Computed values

bare α-Al2O3(0001), surface O atom (bonded to 3 Al, and to Al of the adsorbate; 0.1 Å below the adsorbate-free surface's top heavy atom; one of 3 alike) beside intact adsorbed AlMe2Cl, coverage 0.73 per nm²
functional: PBEsol ΔSCF on r2SCAN+rVV10 geometries
remark: its lab check passed, but had no case like this
O 1s core ionization energy (relative to the vacuum level of the surface with no adsorbate, calibrated using one experimental peak): 536.38 eV
O 1s CLS relative to the substrate component: 0.92 eV

α-cristobalite SiO2 (101) with silanol number αOH = 4.9 nm⁻² (single silanols), surface O atom (bonded to Si, and to Mo of the adsorbate; 0.4 Å below the adsorbate-free surface's top heavy atom) beside the adsorbed product of the step O-MoCl4* + N2H4 → O-MoCl3(NHNH2)* + HCl (earlier: MoCl5 binds at O-H and loses Cl as HCl), surface coverage 0.61 nm⁻²
functional: HSE06 ΔSCF on r2SCAN+rVV10 geometries
remark: its lab check passed, but had no case like this; the product may have lower forms
O 1s core ionization energy (relative to the vacuum level of the surface with no adsorbate, calibrated using one experimental peak): 537.46 eV
O 1s CLS relative to the substrate component: -0.49 eV

clean a-InGaZnO4 slab, O atom (in C5HF6O2; bonded to C, and to In of the surface) of reacted hexafluoroacetylacetone (enol) (split into C5HF6O2 (on In and Zn) and H (on O)), surface coverage 0.86 nm⁻²
functional: HSE06 ΔSCF on r2SCAN+rVV10 geometries
remark: its lab check passed, but had no case like this; one small patch, and a learned potential made the glass; other products may be lower
O 1s core ionization energy (relative to the vacuum level of the surface with no adsorbate, calibrated using one experimental peak): 538.26 eV
O 1s CLS relative to the substrate component: 2.21 eV

OH-terminated m-HfO2(-111) (terminal OH: 2.3 nm⁻², bridging OH: 2.3 nm⁻²), surface O atom (bonded to Hf, and to Hf of the adsorbate; accepting an H bond from O; level with the adsorbate-free surface's top heavy atom) beside the adsorbed product of the step O-Hf(NMe2)3* → O-HfH(NMe2)2* + MeN=CH2 (earlier: Hf(NMe2)4 binds at O-H and loses NMe2 as HNMe2), surface coverage 0.76 nm⁻²
functional: r2SCAN ΔSCF on r2SCAN+rVV10 geometries
remark: its lab check passed, but had no case like this; the product may have lower forms
O 1s core ionization energy (relative to the vacuum level of the surface with no adsorbate, calibrated using one experimental peak): 535.13 eV
O 1s CLS relative to the substrate component: -0.07 eV
ΔBE_initial(O 1s) vs. substrate peak: -0.13 eV
final-state contribution to the O 1s core-level shift relative to the substrate peak: 0.06 eV